{"compound": "P21/c clinopyroxene LiScSi₂O₆", "method": "r²SCAN", "formation energy [eV per atom]": -3.2}
{"compound": "Tl3TaSe6", "space_group": "P1", "method": "r²SCAN", "magnetic moment [μB per atom]": 0.0}
{"compound": "RbFe2OF5", "space_group": "I41md", "method": "r²SCAN+U", "computed least direct gap [eV]": 3.08}
{"compound": "Na₂Ca₃Sb₄", "space_group": "P1̄", "method": "HSE", "computed least direct gap [eV]": 0.86}
{"compound": "TaO₂Cl₂", "space_group": "Cmmm", "method": "r²SCAN+rVV10", "volume [Å³ per atom]": 19}
{"compound": "MgBeSi2N4", "space_group": "P21", "method": "evGW0 from r²SCAN", "least direct gap by evGW0 [eV]": 7.63}
{"compound": "BaReO₄Br", "space_group": "Pmn2₁", "method": "HSE", "computed least direct gap [eV]": 3.93}
{"compound": "Li₂CoH₇", "space_group": "Imm2", "system": "non-spin-polarized", "method": "r²SCAN", "volume [Å³ per atom]": 7}
{"compound": "Li₂CaGeO₄", "space_group": "I4̄2m", "method": "HSEsol", "computed band gap [eV]": 6.3}
{"compound": "K₂NiPdF₆", "space_group": "I4/m", "method": "GGA-PBE", "volume [Å³ per atom]": 15}
{"compound": "KBaLu(BO3)2", "space_group": "R3m", "method": "r²SCAN", "magnetic moment [μB per atom]": 0.0}
{"compound": "LaBi₃Fe₄O₁₂", "space_group": "R3c", "method": "r²SCAN+U", "magnetic moment [μB per atom]": 0.0}
{"compound": "AgMn2FeSe4", "space_group": "I-42m", "method": "r²SCAN", "magnetic moment [μB per atom]": 0.6}
{"compound": "Hf2SnO6", "space_group": "Cmmm", "method": "an optimally tuned hybrid with spin-orbit coupling", "computed band gap [eV]": 4.9}
{"compound": "PrN", "space_group": "P6₃mc", "method": "GGA-PBE", "density [g/cm³]": 6.14, "energy above competing phases [meV/atom]": 38, "experiment": "PrN (cubic, Fm-3m): density 7.46 g/cm³ (298 K)"}
{"compound": "Li₅GeN₃", "space_group": "Imm2", "method": "r²SCAN+rVV10", "magnetic moment [μB per atom]": 0.0}
{"compound": "KCaCrF₆", "space_group": "R3", "method": "r²SCAN+U", "volume [Å³ per atom]": 16}
{"compound": "Ba₃CrO₅", "space_group": "I4/mcm", "method": "r²SCAN+U+rVV10", "density [g/cm³]": 5.91}
{"compound": "AgF2", "space_group": "Cmce", "method": "r²SCAN", "formation energy [eV per atom]": -1.3, "experiment": "AgF2 (Pbca): formation enthalpy -87.3 kcal/mol (298 K)"}
{"compound": "AgRuF₆", "space_group": "R3̄", "method": "GGA-PBE", "volume [Å³ per atom]": 17}
{"compound": "Bi₂NpO₆Cl", "space_group": "P3̄", "system": "non-spin-polarized", "method": "r²SCAN+rVV10", "volume [Å³ per atom]": 19}
{"compound": "KSrSb", "space_group": "Pnma", "method": "GGA-PBE", "computed least direct gap [eV]": 1.35}
{"compound": "HgAu₂SnSe₄", "space_group": "I4̄", "method": "r²SCAN+rVV10", "magnetic moment [μB per atom]": 0.0}
{"compound": "Al₃VO₆", "space_group": "Pc", "method": "GGA-PBE", "largest atomic moment [μB]": 1.49, "magnetisation [T]": 0.25, "size of the spin polarisation at Fermi level [%]": 100, "lead of parallel spins over the best other order [meV per magnetic atom]": 0.0}